Simulation summary

We ran r²SCAN+U+rVV10 on Tl₂Mn₃Br₈ in C2/m, no. 12 and found that its conduction-band effective mass is 4.80 m_0.
We ran r²SCAN+rVV10 on C9H18O5 in P21 and found that its conduction-band effective mass is 1.80 m_0.
We ran r2SCAN on ZnInF₄ in P1, no. 1 and found that its conduction-band effective mass is 0.94 m_0.
We ran r²SCAN+rVV10 on C13H16O2 in P21 and found that its conduction-band effective mass is 12.00 m_0.
We ran r2SCAN on NaLiPaS₃ in P2₁/m, no. 11 and found that its conduction-band effective mass is 18.00 m_0.
We ran r²SCAN+U+rVV10 on CsWOBr₄ in C2, no. 5 and found that its conduction-band effective mass is 3.20 m_0.
When TlV(SO4)2 in R-3 is calculated with r²SCAN+U, the conduction-band effective mass is 10.00 m_0.
When C₂O₂N₂Br₂ in P2₁2₁2₁, no. 19 is calculated with r²SCAN+rVV10, the conduction-band effective mass is 13.00 m_0.
When Bi₂NiF₈ in C2/m, no. 12 is calculated with r²SCAN+U+rVV10, the conduction-band effective mass is 26.00 m_0.
When Ca₂YNpO₆ in R3, no. 146 is calculated with r2SCAN, the conduction-band effective mass is 16.00 m_0.
When SrHfVO₅ in C2/c, no. 15 is calculated with r²SCAN+U, the conduction-band effective mass is 2.20 m_0.
When Rb₂AgRhBr₆ in P-3m1, no. 164 is calculated with r²SCAN+rVV10, the conduction-band effective mass is 1.00 m_0.
When GdDyCCl₂ in P3m1, no. 156 is calculated with r²SCAN+rVV10, the conduction-band effective mass is 0.43 m_0.
We ran r²SCAN+rVV10 on ordered Mg₀.₇₅Zn₀.₂₅Br₂ in R-3m, no. 166 and found that its conduction-band effective mass is 0.43 m_0.
We ran r²SCAN+U on Li4NiPtO6 in C2 and found that its conduction-band effective mass is 1.80 m_0.
When In2ThSnTe4 in P2/m is calculated with r²SCAN+rVV10, the conduction-band effective mass is 1.00 m_0.
When Rb₄ZnBi₂ in R-3m, no. 166 is calculated with r²SCAN+rVV10, the conduction-band effective mass is 0.22 m_0.
We ran r2SCAN on Cu₄Zr₇S₁₆ in R3m, no. 160 and found that its conduction-band effective mass is 0.41 m_0.
When C₇H₄FeN₂O₆ in Pna2₁, no. 33 is calculated with r²SCAN+rVV10, the conduction-band effective mass is 23.00 m_0.
When Cs₂NaAu₃(CN)₆ in P6₃/mmc, no. 194 is calculated with r2SCAN, the conduction-band effective mass is 0.43 m_0.
When KPbBiCl₆ in P-31c, no. 163 is calculated with r²SCAN+rVV10, the conduction-band effective mass is 0.88 m_0.
We ran r²SCAN+rVV10 on C₁₃H₁₂Cl₂N₂OZn in P-1, no. 2 and found that its conduction-band effective mass is 16.00 m_0.
We ran r2SCAN on Na3Ag3ZnCl8 in R-3m and found that its conduction-band effective mass is 0.40 m_0.
When barium zinc oxide in R-3m, no. 166 is calculated with r2SCAN, the conduction-band effective mass is 0.61 m_0.